Relaxed structures from a DFT study of F on O's site next to Ge on Y's site in Y2O3 (Ia-3); on the Y site with 6 O at a mean 2.28 Å

They can include metastable forms, forms that only their symmetry keeps from distorting, and reference structures, such as a clean host or a free molecule. Many lattices were held, and may come from another functional. Learned potentials proposed many of the starting structures, and made any amorphous part.

A supercell with the defect (1 F, 1 Ge, 95 O and 63 Y atoms, charge -1, net moment 1 μB), relaxed in HSE06:
160
Lattice="0 -10.6089 -10.6089 -10.6089 10.6089 0 10.6089 0 -10.6089" pbc="T T T"
Y 5.296 -5.296 -21.215
O 6.787 -6.684 -20.174
O 9.499 -9.143 -19.807
O 1.353 -1.036 -19.706
Y 7.607 -5.305 -18.567
Y -2.318 0.007 -18.543
Y 5.295 -2.642 -18.234
Y 0 2.645 -18.241
O 9.224 -6.361 -17.413
O 3.922 -4.258 -17.404
O 1.376 1.045 -17.399
O 6.346 -6.796 -17.295
O 1.039 -3.821 -17.279
O -1.036 -1.492 -17.282
O 6.783 -3.924 -16.966
O 3.803 -1.381 -16.967
O -1.488 1.377 -16.937
Y 7.955 -7.61 -15.908
Y 0.012 -5.322 -15.895
Y 5.306 -5.313 -15.915
Y 2.655 -3.004 -15.914
Y -2.637 -2.315 -15.909
Y 0.004 0.002 -15.911
Y 2.646 2.305 -15.914
O 3.819 -6.713 -14.854
O -1.478 -3.923 -14.866
O 9.115 -3.925 -14.887
O 1.497 -1.383 -14.867
O -3.816 1.376 -14.866
O 4.262 -3.821 -14.537
O -4.237 -1.501 -14.536
O 6.326 -1.489 -14.54
O 1.046 1.488 -14.529
O -1.045 3.808 -14.533
O 3.966 -9.65 -14.435
O 6.68 -6.351 -14.424
O 1.388 -4.262 -14.415
O -1.37 -1.047 -14.417
O 3.92 1.043 -14.421
Y 5.305 -7.958 -13.576
Y 0.007 -2.654 -13.607
Y -2.313 -5.297 -13.255
Y 3.016 -5.306 -13.262
Y -2.989 0.002 -13.259
Y 2.305 0.002 -13.26
Y 7.588 -0.001 -13.271
Y -2.293 5.314 -13.271
Y -0.028 -7.96 -12.954
Y -5.295 -2.662 -12.935
Y 5.302 -2.647 -12.916
Ge -7.649 0.449 -12.919
Y 0.006 2.655 -12.912
O -6.657 -1.017 -12.181
O 1.411 -6.395 -12.121
O -3.93 -4.253 -12.094
O 6.681 -4.251 -12.107
O 3.925 -1.038 -12.1
O -1.362 1.04 -12.1
O 1.39 4.256 -12.096
O 4.326 -6.709 -11.985
O -1.042 -3.814 -11.99
O 1.048 -1.488 -11.991
O -4.203 1.51 -11.989
O 6.337 1.493 -11.982
O 4.262 3.82 -11.983
O -1.079 6.753 -12.004
O -1.498 -6.683 -11.652
O 3.816 -3.908 -11.652
O -3.825 -1.369 -11.654
O 6.795 -1.383 -11.652
O 1.498 1.381 -11.653
O -1.476 3.919 -11.655
F 1.052 -8.928 -11.072
Y 2.752 -7.569 -10.611
Y 0.011 -5.32 -10.611
Y 5.33 -5.273 -10.602
Y -2.653 -2.993 -10.61
Y -8.011 -2.3 -10.637
Y 2.65 -2.302 -10.607
Y 0.006 -0.001 -10.604
Y 5.302 -0.003 -10.603
Y -5.319 0.059 -10.626
Y -2.629 2.314 -10.603
Y 7.954 2.301 -10.603
Y 2.649 3.001 -10.604
Y 0.008 5.321 -10.628
Y -2.645 7.591 -10.625
Y -0.111 10.476 -10.613
O 1.489 -3.922 -9.582
O -1.486 -1.38 -9.58
O 3.807 1.377 -9.56
O -3.797 3.934 -9.554
O -6.803 1.405 -9.524
O 1.504 6.684 -9.546
O -1.542 9.203 -9.519
O -6.362 -1.463 -9.258
O 1.062 -6.763 -9.216
O -4.262 -3.81 -9.231
O 4.265 -1.501 -9.233
O -1.034 1.487 -9.232
O 1.041 3.815 -9.23
O -4.234 6.8 -9.223
O -1.382 -4.266 -9.128
O 1.383 -1.051 -9.117
O 6.664 1.039 -9.108
O -3.93 1.059 -9.125
O -6.668 4.264 -9.133
O 3.922 4.261 -9.118
O -1.366 6.341 -9.118
Y -0.007 -2.65 -8.297
Y 5.295 2.647 -8.3
Y -5.288 2.658 -8.288
Y 0.002 7.942 -8.286
Y 2.295 -5.307 -7.959
Y -7.621 0.003 -7.962
Y -2.304 0 -7.951
Y 2.304 5.3 -7.956
Y 3.001 -0.009 -7.944
Y -2.982 5.306 -7.948
Y 0 2.642 -7.6
Y -5.301 7.944 -7.61
O -3.945 -1.039 -6.804
O 1.387 1.046 -6.821
O -1.37 4.269 -6.776
O -6.668 6.328 -6.819
O -3.916 9.543 -6.79
O 1.038 -3.854 -6.717
O -1.084 -1.487 -6.709
O -6.349 1.497 -6.678
O 4.271 1.473 -6.678
O -4.249 3.815 -6.681
O 3.84 -1.398 -6.364
O -1.524 1.397 -6.378
O 1.505 3.929 -6.357
O -9.121 3.912 -6.349
O -3.804 6.678 -6.343
Y 0 -5.303 -5.305
Y -2.645 -2.299 -5.309
Y -5.312 0.001 -5.31
Y 2.611 2.294 -5.293
Y -2.651 2.999 -5.3
Y -5.309 5.304 -5.307
Y -7.981 7.607 -5.313
Y -5.285 10.58 -5.329
Y 0.024 0.016 -5.247
O 1.305 -1.538 -4.507
O -3.829 1.387 -4.262
O -6.795 3.919 -4.261
O 0.904 1.713 -4.066
O -1.089 3.848 -3.894
O -6.335 6.784 -3.928
O -1.422 -1.03 -3.809
O -3.938 4.265 -3.807
O -9.219 6.307 -3.814
Y 0.043 -2.596 -3.024
Y -5.31 2.655 -2.998
Y -7.606 5.308 -2.659
O -1.396 1.029 -1.506
O -9.738 8.932 -1.205
O -6.797 6.707 -1.051
